DFT results

| crystal | system | functional | remark | result |
|---|---|---|---|---|
| amorphous SiO2 with 4.1 OH per nm² | C atom (in C8H20HfN2; bonded to 3 H and C; one of 4 alike) of the adsorbed product of the step O-H* + O-Hf(NEt2)3* → (O)2Hf(NEt2)2* + HNEt2 (earlier: Hf(NEt2)4 binds at O-H and loses NEt2 as HNEt2), coverage 0.69 per nm² | PBEsol ΔSCF on r2SCAN+rVV10 geometries | not checked against measurements; one small patch, and a learned potential made the glass; the surface is metastable, as it has a lower form; the product may have lower forms | core-level C 1s binding-energy shift (relative to C bonded to 3 H and C in gaseous Hf(NEt2)4) -0.37 eV |
| pristine RuAl(110) | C atom (bonded to H and 2 C; one of 2 alike) of intact adsorbed Pt(MeCp)Me3, surface coverage 1.00 nm⁻² | RPBE ΔSCF on r2SCAN+rVV10 geometries | not checked against measurements; partly dissociated, with a bond stretched by over 18%; at best metastable, as a reacted form is lower | core-level C 1s binding-energy shift (relative to C bonded to H, 2 C and Pt in gaseous Pt(MeCp)Me3, 1.42, 1.43 and 2.33 Å from its heavy neighbours, after adding the adsorbate-free surface's work function) -1.82 eV |
| pristine surface of amorphous InGaZnO4 | C atom (bonded to O and Mo; one of 6 alike) of intact adsorbed Mo(CO)6, surface coverage 0.86 nm⁻² | r2SCAN ΔSCF on r2SCAN+rVV10 geometries | not checked against measurements; one small patch, and a learned potential made the glass | core-level C 1s binding-energy shift (relative to C bonded to O and Mo in gaseous hexacarbonylmolybdenum) -0.18 eV; initial-state part of the C 1s shift (relative to C bonded to O and Mo in gaseous hexacarbonylmolybdenum) 0.75 eV; final-state (screening) part of the C 1s shift (relative to C bonded to O and Mo in gaseous hexacarbonylmolybdenum) -0.93 eV |
| clean (0001) surface of ruthenium | C atom (bonded to 3 H and Si; one of 3 alike) of intact adsorbed SiMe3F, surface coverage 0.99 nm⁻² | PBEsol ΔSCF on r2SCAN+rVV10 geometries | not checked against measurements; at best metastable, as a reacted form is lower | core-level C 1s binding-energy shift (relative to C bonded to 3 H and Si in gaseous SiMe3F, after adding the adsorbate-free surface's work function) -1.03 eV |
| clean (110) surface of molybdenum | C atom (in C12H11Mo; bonded to H, 2 C and Mo, and to Mo of the surface; C-C 1.43 to 1.47 Å, C-Mo 2.47 Å, C-surface Mo 2.70 Å) of reacted Mo(C6H6)2 (split into C12H11Mo (on Mo) and H (on Mo)), surface coverage 0.89 nm⁻² | PBEsol ΔSCF on r2SCAN+rVV10 geometries | not checked against measurements; other products may be lower | core-level C 1s binding-energy shift (relative to C bonded to H, 2 C and Mo in gaseous Mo(C6H6)2, after adding the adsorbate-free surface's work function) -0.96 eV |
| (OH + H)/Si(100)-(2×1) (one pair per dimer, all OH on one side of the row) | C atom (in C2H4O; bonded to H, O and C, and to Si of the surface) of reacted MeCHO (inserted into a surface Si-Si bond), surface coverage 0.85 nm⁻² | PBEsol ΔSCF on r2SCAN+rVV10 geometries | not checked against measurements; other products may be lower | core-level C 1s binding-energy shift (relative to C bonded to H, O and C in gaseous MeCHO) -3.79 eV |
| clean α-Al2O3(0001) slab | C atom (bonded to 3 C and Pt) of intact adsorbed Pt(MeCp)Me3, surface coverage 0.73 nm⁻² | HSE06 ΔSCF on r2SCAN+rVV10 geometries | not checked against measurements | core-level C 1s binding-energy shift (relative to C bonded to 3 C and Pt in gaseous Pt(MeCp)Me3) 0.10 eV |
| clean m-HfO2(-111) | C atom (bonded to O and Mo; one of 5 alike) of intact adsorbed Mo(CO)6, surface coverage 0.76 nm⁻² | PBEsol ΔSCF on r2SCAN+rVV10 geometries | not checked against measurements | core-level C 1s binding-energy shift (relative to C bonded to O and Mo in gaseous hexacarbonylmolybdenum) -1.51 eV |